Computed values

## neodymium(III) telluride (Nd2Te3) [Pnma, No. 62], (001) surface plane, terminated by half a plane of Nd over Te, from the bulk band edges
r2SCAN+rVV10 results
remark: 4f levels left out
electron affinity: 4.24 eV

## covellite copper(II) sulfide, (10-11) surface plane, terminated by Cu (out of CuS) over Cu, 2 S (out of CuS2) and CuS2 and, on the other side, terminated by Cu (out of CuS2) over S (out of CuS) and CuS
DFT (r2SCAN) results
mean surface energy: 0.57 J/m²
mean tensile surface stress averaged over directions: -0.2 N/m